With PBE0-D3(BJ) on r2SCAN+rVV10 geometries, we obtain for the reaction Si-O + HBr → Si-Br + H-O of one molecule with one Si-O bond in amorphous SiO2 (at one 1.63 Å bond picked for a low transition state, with the attacked Si bonded to 4 O, and the leaving O to 2 Si at an angle of 122° to the bond) (remark: barely checked against measurements; a learned potential made the glass; probably about 0.2 eV too low, to judge by coupled cluster on molecules) a TS energy (relative to the isolated molecule and bare glass) of 0.69 eV and a reaction barrier measured from the molecule's most stable state beside the bond of 1.22 eV.

Calculations on a Cl atom (no bond to the surface; accepting 3 H bonds from O) of reacted SiMe3Cl (split into C3H9Si (on O) and Cl (with no bond to the surface)) on amorphous Al2O3 with 7.2 OH per nm² (coverage 0.90 per nm²) with PBEsol ΔSCF on r2SCAN+rVV10 geometries (remark: its lab check passed, but had no case like this; one small patch, and a learned potential made the glass; the surface is metastable, as it has a lower form; other products may be lower) yield a binding energy E_b of the chlorine 2p3/2 level with respect to the vacuum level of the surface without adsorbates (calibrated to one measured line) of 203.23 eV.

Calculations on the reaction N-H* + TaCl5 → N-TaCl4* + HCl on amorphous Si3N4 with 4.3 NH2 and 4.3 NH per nm² (1.16 nm² cell) with HSE06-D3(BJ)//r2SCAN+rVV10 (remark: r2SCAN+rVV10 missed its lab check on barriers; its edge-sharing tetrahedra may be unusually reactive; one patch of a glass that a learned potential made; the slab has a lower form) yield a ΔE_TS (vs. separated reactants) of -1.25 eV.

Calculations on the gas-phase abstraction Ni(acac)2 + CH3 → Ni(CH3C(O)CHC(CH2)O)(acac) + CH4 (acac: acetylacetonate) with r2SCAN-D4//ωB97X-D3(BJ) (remark: the same calculation in ωB97M-V missed its lab check on transition metals' reaction enthalpies; a ground state's spin is unsure) yield a 298 K reaction enthalpy of -50.5 kJ mol⁻¹.

Calculations on the reaction Mo(PhEt)2(g) + 32/3 O3(g) → Mo(s) + 16 CO2(g) + 10 H2(g) (PhEt: ethylbenzene) with RPBE//rev-vdW-DF2 (remark: this method missed its lab check, putting depositions too far uphill) yield an electronic energy of reaction of -77.83 eV, a thermodynamic driving force as ΔG of reaction at 200 °C, each gas at 1 bar of -87.87 eV, a thermodynamic driving force as ΔG of reaction at 300 °C, each gas at 1 bar of -89.69 eV and a thermodynamic driving force as ΔG of reaction at 400 °C, each gas at 1 bar of -91.52 eV.

With r2SCAN+rVV10, we obtain for the band of the antisymmetric C-H stretch of CH3 bonded to N (the higher in wavenumber of 2 such; 2 modes per cell) at the reacting site after the step SiMe3(NMe2) → SiMe3* + NMe2* on bare Si(100), with buckled dimers (p(2×2)) (1.2 nm² cell) (remark: not checked against measurements; this method's intensities are noisy on Si and Ge, and weak ones by twofold or more; the product may have lower forms) an IR intensity per cell with the field normal to the surface of 13 km/mol.

With r²SCAN, we obtain for a Ga atom (bonded to 4 O; 3.55 Å from the defect) at an O vacancy holding two H (charge 0; as two H on metals; the missing O was bonded to 1 In and 2 Zn; nearest metals Zn at 2.2 Å, In at 2.2 Å, Zn at 2.4 Å, In at 2.9 Å and Zn at 3.2 Å) in amorphous In-Ga-Zn oxide (In:Ga:Zn = 2:1:3) (remark: such values missed their lab check; a learned potential made the glass) a C_Q(⁷¹Ga) of 15.5 MHz and an asymmetry parameter of the nuclear quadrupole interaction of 0.58.

Calculations on the reaction CHC(O)CH2O* + O* → CHC(O)CHO* + OH* on Cu(111) with harmonic transition-state theory on RPBE//rev-vdW-DF2 yield a log10 of the site-normalized forward rate constant in s⁻¹ at unit coverages, 200 °C of 2.9, a log10 of the site-normalized forward rate constant in s⁻¹ at unit coverages, 300 °C of 4.7, a log10 of the site-normalized forward rate constant in s⁻¹ at unit coverages, 400 °C of 6.0 and a log10(k_rev/s⁻¹) at 300 °C, per site at unit coverages of -4.7.

Calculations on 3C-SiC (F-43m) with Bi on 3.7% of the Si sites (1.8×10²¹ cm⁻³) (periodic array of neutral dopants, at the undoped r2SCAN lattice, no spin-orbit coupling) with TASK on r2SCAN geometries (remark: not checked against measurements) yield an impurity potential seen by electrons 0.89 eV from E_C at a crystal momentum transfer of 0.96 Å⁻¹ (rms matrix element × V_cell) of 3 eV Å³.

With r²SCAN, we obtain for an O atom (bonded to 3 Ga; 2.89 Å from the defect) at an O vacancy holding one H (charge -1; as H on metal; the missing O was bonded to 1 In and 2 Ga; nearest metals Ga at 1.9 Å, In at 2.0 Å, Ga at 2.4 Å, Ga at 3.4 Å and Ga at 3.6 Å) in amorphous In-Ga mixed oxide with a molar In-to-Ga ratio of 1:5 (remark: such values missed their lab check; a learned potential made the glass; metals trap two of the electrons, and in HSE06 such forms are almost never as stable as charge +1) an electric quadrupole coupling constant C_Q of the O-17 nucleus of 5.27 MHz and an asymmetry parameter of the nuclear quadrupole interaction of 0.47.

With B3LYP-D4/C-PCM, we obtain for the HF-promoted aqueous hydrolysis of SiCl(OH)2-Cl at the Si-Cl bond (3 further explicit waters, etchant at 1 mol/L, associative path) (remark: this method missed its lab check) a ΔG at 25 °C from the lower to the upper of the two points defining the ωB97M-V barrier of 53.1 kJ mol⁻¹.

Calculations on the aqueous cleavage of the Si-Si bond of SiH2-Si on an edge of a ten-atom cage cut from silicon and capped with H, as on a (100) face (a cluster model of silicon) by F⁻ (3 further explicit waters, etchant at 1 mol/L, direct path with no adduct) with ωB97M-V/SMD//B3LYP-D4 (remark: this method missed its lab check) yield an electronic energy change on forming the reactant complex from the isolated reactants of -25.9 kJ mol⁻¹, an electronic energy of the first transition state relative to the separated reactants (Si-F forms and Si-Si breaks) of 20.9 kJ/mol, an E_el(INT, bond broken, new group on the center) − E_el(separated reactants) of 6.7 kJ mol⁻¹, an electronic energy of the second transition state relative to the separated reactants (Si-O forms and H transfer) of 35.0 kJ/mol and a product complex (PC) electronic energy relative to infinitely separated reactants of -85.7 kJ mol⁻¹.

Calculations on HfCl4 adsorbed on a full inhibitor layer of aniline (bound by aniline + OH* → C6H6N* + H2O; 4.3 per nm²) on amorphous InGaZnO4 with 6.9 OH per nm² (1.16 nm² cell) with r2SCAN+rVV10 (remark: one patch of a glass that a learned potential made; the slab has a lower form) yield a d_min(Hf_molecule–C_inhibitor) of 2.99 Å, a height of the precursor's Hf relative to the undisturbed layer's topmost non-H atom of 0.9 Å and a net QTAIM (Bader) charge of the adsorbed species of -0.06 e.

Calculations on the gas-phase reaction e + CH2OH → HOCH + H⁺ + 2e (parent molecule: hydroxymethyl radical) with r2SCAN-D4//ωB97X-D3(BJ) (remark: not checked against measurements) yield a thermochemical threshold E_th(0 K) of 17.38 eV.

With r²SCAN, we obtain for the asymmetric 61.9° grain boundary (1 -5 5)/(-7 -1 1) (Σ17) in fcc Au (remark: not checked against measurements) a grain boundary energy of 0.28 J/m^2.

With ωB97M-V//ωB97X-D3(BJ), we obtain for gaseous ZnEtI (name: ethyliodozinc) an ionization energy without geometry relaxation of 9.44 eV.

With LAK on r2SCAN geometries, we obtain for an In atom (bonded to 6 O; 2.52 Å from the defect) at an O vacancy (charge +2; the missing O was bonded to 4 In; nearest metals In at 2.0 Å, In at 2.2 Å, In at 2.5 Å, Ga at 3.2 Å and In at 3.5 Å) in amorphous In-Ga oxide (In:Ga = 1:2) (remark: such values missed their lab check, which had only other elements; a learned potential made the glass; includes a lasting rearrangement of the glass; the sign means little, as η is near 1) an indium-115 quadrupolar coupling C_Q of -280 MHz.

Calculations on tetragonal (P4mm) BaTiO3(001) sandwiched between SrO-terminated SrRuO3(001) electrodes under short-circuit conditions (17 cation planes thick, ending in TiO2, cubic perovskite SrRuO3 strained to fit the film, abrupt single-domain model, with Al in place of all the outermost cations at its top interface, polarized toward the top interface, planes counted from the interface that the polarization points away from) with r2SCAN+rVV10 (remark: not checked against measurements) yield an out-of-plane polar displacement of cations relative to anions in cation layer 1 of 0.14 Å, an out-of-plane polar displacement of cations relative to anions in cation layer 2 of 0.13 Å, an out-of-plane polar displacement of cations relative to anions in cation layer 3 of 0.14 Å, an out-of-plane polar displacement of cations relative to anions in cation layer 4 of 0.13 Å, an out-of-plane polar displacement of cations relative to anions in cation layer 5 of 0.14 Å and an out-of-plane polar displacement of cations relative to anions in cation layer 6 of 0.13 Å.

With r²SCAN, we obtain for crystalline silicon (Fd-3m) doped to 1.5×10²¹ cm⁻³ with substitutional nitrogen (3.12 atomic percent) (periodic array of neutral dopants, at the undoped r2SCAN lattice, site symmetry 3m) (remark: not checked against measurements; another form is close in energy, and other methods may prefer it) a calculated bandgap shift caused solely by the dopants' lattice strain of -0.048 eV.

Calculations on the gas-phase dissociative ionization e⁻ + Zr(NH2)(NMe2)2 → Zr(NH2)(NMe2)⁺ + NMe2 + 2 e⁻ with PBE0-D3(BJ)//ωB97X-D3(BJ) (remark: not checked against measurements) yield a thermochemical threshold E_th(0 K) of 9.52 eV.

Calculations on a S–C defect pair (SO–CO) in monoclinic HfO2 (charge +1, at a 3-fold site of O, C1 symmetry) with PBEsol at r2SCAN's lattice yield a C-S bond distance at the defect site of 1.716 Å.

With PBEsol, we obtain for wurtzite-type AlN with boron on 25% of the cation sites, filling adjoining basal planes sequentially (stress-free, Al36B12N48 cell) a basal-plane static dielectric constant at fixed strain of 8.57 and an ε_33^S (static) of 9.56.

With optB88-vdW//rev-vdW-DF2, we obtain for the MoSi2(110) surface step CH3CH(a) → CH3C(a) + H(a) (tetragonal phase, Mo/Si-terminated) (remark: the same calculation in rev-vdW-DF2 missed its lab check) a transition-state energy relative to the adsorbed reactant of 0.15 eV.

With HSE06 on r2SCAN geometries, we obtain for an O atom (neighbours Ga at 1.80 Å (which has 4 O), Ga at 1.83 Å (4 O), In at 2.32 Å (4 O); 2.3 Å from the defect) at an O vacancy (charge +1; the missing O was bonded to 1 In and 2 Ga; nearest metals In at 1.2 Å, Ga at 2.6 Å, Ga at 3.1 Å, Ga at 3.3 Å and Zn at 3.4 Å) in a-In–Ga–Zn–O with cation ratio In:Ga:Zn = 1:4:1 (remark: a learned potential made the glass; this form is never the stable one in HSE06) a s-projected atomic spin population (PAW sphere) of 0.008 electrons and a p-orbital spin population in the atom's PAW sphere of 0.049 electrons.

Calculations on Ru(CH2CHCHCH) on the (10-11) surface of ruthenium with rev-vdW-DF2 yield a total net Bader charge summed over the adsorbate atoms of -0.39 e, a work-function difference between the surface with and without the adsorbate, one adsorbate per 0.93 nm² of -0.74 eV and a highest harmonic vibrational frequency of the adsorbate of 3090 cm⁻¹.

Calculations on the metal atom (of those within 4 Å) whose 1s level changes most at an O vacancy (charge +2) in a-In–Ga–Zn–O with cation ratio In:Ga:Zn = 1:1:2 with r2SCAN ΔSCF (remark: not checked against measurements; a learned potential made the glass; some sites aren't minima in HSE06; most sites include a lasting rearrangement of the glass) yield a dispersion (1 s.d.) of gallium 2p core-level shifts among the 4 such sites occupied by gallium of 0.35 eV.

With PBEsol on HSE06 geometries, we obtain for the model's 8 O atoms bonded to three Zr in the amorphous Hf0.5Zr0.5O2 in a stack of amorphous Hf0.5Zr0.5O2 film on amorphous SiO2 (remark: atoms' shifts narrowly missed their lab check; one small model of the interface) a mean initial-state ΔBE(O 1s) relative to the a-Hf0.5Zr0.5O2 interior average of -0.13 eV, a lowest initial-state shift ΔE_B of the O 1s level relative to its mean in the interior of the amorphous Hf0.5Zr0.5O2 of -0.32 eV and a highest initial-state contribution to the oxygen 1s binding-energy shift relative to the mean line inside the a-Hf0.5Zr0.5O2 of 0.28 eV.

With r²SCAN, we obtain for the (0001) I2 intrinsic stacking fault in Re (P63/mmc) (under 3% tensile strain along the plane's normal, counting the work against that constant stress) (remark: not checked against measurements) a planar fault energy of 171 mJ/m².

With ωB97M-V without VV10//ωB97X-D3(BJ), we obtain for gaseous GaMe2(NEt2) (name: (diethylamido)dimethylgallium) (remark: not checked against measurements) a mean static electronic polarizability ⟨α⟩ of 17.0 Å^3.

With transition-state theory on optB88-vdW//r2SCAN+rVV10, we obtain for the reaction Mo(C6H6)2 → C12H11Mo* + H* (by C-H scission) at a full inhibitor layer of butanethiol (bound by BuSH → C4H9* + S* + ½ H2; 2.7 per nm²) on clean W(110) surface (1.48 nm² cell, gas at 10 Pa) (remark: not checked against measurements; a structure isn't fully relaxed; from a constrained structure, not a true saddle; the inhibitors move aside, over an unknown barrier; the top may be a constrained point on the way into the layer; the true top may be higher; with estimated vibrations) a log10 of the fraction of impinging molecules that react at 250 °C of -10.2.

Calculations on TiCl4 on clean anatase TiO2(101) (coverage 0.86 per nm², intact) with HSE06-D3//r2SCAN+rVV10 (remark: not checked against measurements) yield an adsorbate binding energy E_b (more negative = stronger binding) of -2.06 eV.

With scalar-relativistic LDA, we obtain for a pair of neutral Al and Cs atoms in vacuum (lowest electronic state found, head-on collision, by centre-of-mass energy) (remark: not checked against measurements) a distance of closest approach at 1000 eV of 0.552 Å and a distance of closest approach at 3000 eV of 0.370 Å.